Calculated properties

1. Sc,Nb-codoped polar orthorhombic ZrO₂ (Pca2₁) with 3.12% Sc and 3.12% Nb on the cation sites, stress-free, one quasi-random Zr30ScNbO64 cell: HSE06 on r2SCAN+rVV10 geometries (remark: not checked against measurements) calculated E_g (counting any defect levels) 4.65 eV
2. layered hexagonal (held flat) GaN with In on 33.3% of the cation sites, clamped to the wurtzite phase's (0001) plane at -2% biaxial strain, one quasi-random Ga32In16N48 cell: DFT (PBEsol) (remark: the same calculation in HSE06 missed its lab check) calculated E_g (counting any defect levels) 1.00 eV
3. wurtzite ZnO with Mg on 66.7% of the cation sites, (0001) film at -1% biaxial strain, one quasi-random Mg32Zn16O48 cell, lowest unconstrained path found for polarization reversal in 48 formula units: HSE06 on r2SCAN+rVV10 geometries calculated E_g (at the transition state) 4.15 eV
4. layered hexagonal Al₀.₇₅Sc₀.₂₅N held planar, containing substitutional oxygen on 12.5% of anion sites compensated by vacancies on 4.17% of cation sites, stress-free, one quasi-random Al34Sc12N42O6 cell: DFT-LDA (remark: the same calculation in HSE06 missed its lab check) calculated E_g (counting any defect levels) 2.08 eV
5. bilayer of α-In2Se3-type Ga2Se3 (fourfold side down) on α-In2Se3-type Ga2Se3 (fourfold side up) in AcBbA BaAcB stacking, sites lettered from the bottom, anions in capitals: HSE06 on r2SCAN+rVV10 geometries (remark: not checked against measurements) calculated E_g 1.67 eV
6. La-substituted AlN in the layered hexagonal phase, kept flat, with La at 8.33% cation-site occupancy, clamped to the wurtzite phase's (0001) plane at +2% biaxial strain, one quasi-random Al44La4N48 cell: r2SCAN+rVV10 (remark: the same calculation in HSE06 missed its lab check) calculated E_g (counting any defect levels) 2.83 eV
7. layered hexagonal (held flat) GaN with Lu on 16.7% of the cation sites, clamped to the wurtzite phase's (0001) plane at +3% biaxial strain, one quasi-random Ga40Lu8N48 cell: DFT (PBEsol) (remark: the same calculation in HSE06 missed its lab check) calculated E_g (counting any defect levels) 1.25 eV
8. Ca-Zr co-doped wurtzite GaN with 4.17% Ca and 4.17% Zr on the cation sites, stress-free, one quasi-random Ga44Ca2Zr2N48 cell: HSE06 on r2SCAN+rVV10 geometries (remark: this method missed its lab check) calculated E_g (counting any defect levels) 3.17 eV
9. Sn-doped monoclinic HfO₂ (P21/c) with 6.25% of cation sites doped and uncompensated O vacancies on 1.56% of O sites, stress-free, one quasi-random Hf30Sn2O63 cell: hybrid DFT (HSE06) (remark: not checked against measurements) calculated E_g (counting any defect levels) 3.64 eV
10. tetragonal ZrO₂ (P42/nmc), clamped to the polar phase's (101) plane at 0% biaxial strain, in its own lowest orientation: DFT (r2SCAN) (remark: not checked against measurements) calculated E_g 4.63 eV
11. tetragonal (P42/nmc) ZrO2 with Zn on 3.12% of the cation sites and compensating vacancies on 1.56% of the O sites, clamped to the polar phase's (001) plane at -2% biaxial strain, in its own lowest orientation, one quasi-random Zr31ZnO63 cell: HSE06 on r2SCAN+rVV10 geometries (remark: not checked against measurements) calculated E_g (counting any defect levels) 5.49 eV
12. polar Pca2₁ Hf₀.₅Zr₀.₅O₂ containing B on 12.5% of cation sites together with compensating O-site vacancies on 3.12% of O sites, stress-free, one quasi-random Hf14Zr14B4O62 cell: HSE06 on r2SCAN+rVV10 geometries (remark: not checked against measurements) calculated E_g (counting any defect levels) 5.17 eV
13. a 5-layer stack of BN in Ab Bc Cb Bc Cb stacking, sites lettered from the bottom, anions in capitals: DFT-LDA (remark: not checked against measurements) calculated E_g 3.94 eV
14. P42/nmc-phase HfO₂ whose cation sites are 3.12% Ca and whose O sites are 1.56% vacant, the vacancies compensating the dopant, clamped to the polar phase's (111) plane at 0% biaxial strain, in its own lowest orientation, one quasi-random Hf31CaO63 cell: DFT (PBEsol) (remark: not checked against measurements; the tetragonal cell is distorted, and is tetragonal only on average) calculated E_g (counting any defect levels) 4.12 eV
15. Ge-doped monoclinic Hf₀.₅Zr₀.₅O₂ (P21/c) with 6.25% of cation sites substituted, clamped to the polar phase's (111) plane at -2% biaxial strain, in its own lowest orientation, one quasi-random Hf15Zr15Ge2O64 cell: DFT (r2SCAN) (remark: not checked against measurements; the monoclinic phase is strongly distorted) calculated E_g (counting any defect levels) 4.55 eV
16. rutile-phase TiO₂ containing 2 Al in place of Ti and 1 vacant O site per 8 formula units, lowest arrangement found, (110) film strained 50% of the way to the lattice of MoO2, space group Cm: r2SCAN+rVV10 (remark: not checked against measurements) calculated E_g 2.56 eV